Computed values

With HSE06 at r2SCAN's lattice, we obtain for an indium–fluorine defect pair ($\mathrm{In_{Ga}}$–$\mathrm{F_{N}}$) in hexagonal GaN (Cs-symmetric defect, net charge +2) a mean distance from F to 3 Ga neighbours (for the defect's F, 72-site cell, one k-point) of 2.200 Å.
With TASK, we obtain for In_Hf defect near the interface between amorphous HfO$_2$ and the amorphous In$_3$GaZn$_2$O$_8$ beneath it (1.2 Å from interface 1 in a-HfO$_2$, coordinated by 6 O) (remark: one site in one model; one charge is only metastable; the same calculation in HSE06 missed its lab check) a transition level above valence band of amorphous In3GaZn2O8 (0/-1) of -1.23 eV.
With r2SCAN on r2SCAN+rVV10 geometries, we obtain for the reaction Zn-O + CH3OH → Zn-OCH3 + H-O of one molecule with one Zn-O bond in InGaZnO$_4$ with an amorphous structure (at one 1.97 Å bond chosen for a low-energy saddle point, where the Zn under attack has 4 O neighbours and the leaving O has 2 Zn and 2 In, its other bonds lying at 84°, 113° and 166° to this one) (remark: barely checked against measurements; a learned potential made the glass; other bonds change too; probably about 0.2 eV too low, to judge by coupled cluster on molecules; the search is unsure in glasses with a metal; the highest of 2 saddles; includes the molecule's move from another atom, where it may react more easily; a higher saddle may lie on the way) an activation barrier (from the molecule's lowest state beside the bond) of 0.02 eV.
With B3LYP-D4/C-PCM with no outer waters, we obtain for [Mo(C$_2$O$_4$)(OH)$_2$(H$_2$O)$_2$] in water (distorted octahedral, triplet, ligand bound by 2 carboxyl O; ligand, in any protonation state: oxalate) a highest harmonic wavenumber of 3815 cm-1.
With RPBE//r2SCAN+rVV10, we obtain for the etch step (*O)3SiF + HF(g) → (*O)2SiF2 + *OH (HF breaking the Si-O back bond, with a neighbouring group of the surface as the proton's relay) on amorphous SiO$_2$ with 1.4 × 10¹⁴ free OH groups/cm² (Si site, starting coordination 1 F (1.58 Å) + 3 O (1.62, 1.64, 1.66 Å), rupture of the 1.62 Å bond, lateral cell area 1.45 nm²) (remark: not checked against measurements; one patch of a glass that a learned potential made; one site of one small amorphous model; the surface is metastable, as it has a lower form) a reaction energy (from the separated reactants to the product, at the best site found) of -1.38 eV.
Calculations on one Sn atom adsorbed on Si(111) with each topmost Si atom capped by a single F with r2SCAN+rVV10 (remark: this method missed its lab check on metal adatoms; a lower site may have been missed; the adatom is metastable, as it's lower once it enters or rearranges the surface; an idealized termination) yield an adsorption energy from the free atom (negative if bound) of -0.984 eV.
Calculations on an isolated pair of neutral La and Re atoms (lowest electronic state found, relative to the separate atoms) with scalar-relativistic PBE0 (remark: not checked against measurements) yield an interaction energy (0.4 Å apart) of 8842.3 eV, an interaction energy (0.45 Å apart) of 6132.8 eV, an interaction energy (0.5 Å apart) of 4405.6 eV, an interaction energy (0.6 Å apart) of 2419.5 eV, an interaction energy (0.7 Å apart) of 1384.0 eV and an interaction energy (0.8 Å apart) of 819.7 eV.
With r2SCAN+rVV10, we obtain for the reaction Ge-Se + HCl → Ge-Cl + H-Se of one molecule with one Ge-Se bond in GeSe with an amorphous structure (molecule alongside, prior to cleavage of one 2.55 Å bond chosen for its low-lying saddle point, between the attacked Ge (bonded to 2 Se) and the leaving Se (bonded to 2 Ge, angle at Se 107°)) (remark: a learned potential made the glass) a Bader charge of the attacked Ge of 0.73 e, a Bader charge of the leaving Se of -0.63 e, a Bader charge of the molecule's Cl of -0.46 e and a Bader charge of the transferred H of 0.31 e.
With r²SCAN, we obtain for an O atom (bonded to 4 Zn at 1.91 to 2.05 Å) in amorphous GaZnO_x (Ga/Zn = 1/2) (defect-free quenched configuration #3) (remark: such values missed their lab check; a learned potential made the glass) a quadrupole coupling C_Q of ¹⁷O of -1.69 MHz and a field-gradient asymmetry η of 0.69.
With r2SCAN+rVV10, we obtain for the band of the antisymmetric La-O stretch of O bonded to Hf and three La (one mode per cell) at the reacting site after the step O-HfCl3* + H2O → O-HfCl2(OH)* + HCl (earlier: HfCl4 binds at O-H and loses Cl as HCl) on hydroxylated hexagonal La$_2$O$_3$(0001) at a coverage of 10.0 OH per nm² (1.2 nm² surface cell) (remark: one of several forms of this termination; the product may have lower forms; less sure, as it couples to atoms that were held) a share of the named motion in the band of 67 %.
With r2SCAN on r2SCAN+rVV10 geometries, we obtain for intact adsorbed HNEt2 on Ir(111)-(2×2)-O (θ = 1/4, fcc sites) (areal coverage of 0.98 per square nanometer) a work function with the adsorbate of 4.47 eV.
Calculations on an extra F atom in amorphous Ti37Al27C36 (mean over cells, no tunneling) with r2SCAN + harmonic transition-state theory (remark: not checked against measurements; a site's energy may be too low, if the glass itself settled; a cell of the glass isn't fully settled; the settled glass's own saddles weren't calculated, which makes the barrier unsure; a most stable site has a host atom moved to another place, and a lower one may have been missed; the glass itself settled at a site, which makes this unsure; for H in metallic glasses such barriers are mostly above the measured ones; a learned potential made the glass; may be off by several orders of magnitude) yield a log10 of the diffusivity in m²/s (25 °C) of -34.3 and a log10 of the diffusivity in m²/s (100 °C) of -28.8.
Calculations on the reaction AlH3(N(CH3)3)* → AlH2(N(CH3)3)* + H* on Al-terminated Al3Ti(110) precovered with 6.4 I per nm² (1.4 nm² cell) with r2SCAN+rVV10//rev-vdW-DF2 (remark: the same calculation in rev-vdW-DF2 missed its lab check on clean surfaces' barriers; an adsorbed state may be short-lived; the layer has a lower arrangement that the search missed) yield an activation barrier from the adsorbed reactant of 0.21 eV.
With optB88-vdW//rev-vdW-DF2, we obtain for SiH3SiH2SiH2 adsorbed on Ni-terminated δ-Ni2Si(100) (axes b < a < c) precovered with 22.9 Ni per nm² (supercell area of 1.05 nm²) (remark: the same calculation in rev-vdW-DF2 missed its lab check on clean surfaces; an adsorbate has partly split) a change in adsorption energy from the clean surface (positive if weaker) of 0.68 eV.
Calculations on the band of the C-H stretch of CH bonded to two C and two Ru (one mode per cell) at the reacting site before the step C5H5* → C5H4* + H* (earlier: Cp is adsorbed alone) on adsorbate-free Ru(0001) (1.0 nm² surface cell) with r2SCAN+rVV10 (remark: not checked against measurements) yield an infrared intensity (per cell, field normal to the surface) of 0.2 km/mol.
With r²SCAN, we obtain for (100) cleavage through a layer of substitutional Ga on Mo sites in Mo (#229) (Γ_Ga = 2.52 nm⁻² (1 per 4 primitive 2D cells), cell charge q = 0, cleaved between atomic planes spaced by 1.58 Å) (remark: r2SCAN probably overstates the clean faces' magnetism) a rigid separation energy (rigidly separated, far apart) of 6.739 J/m².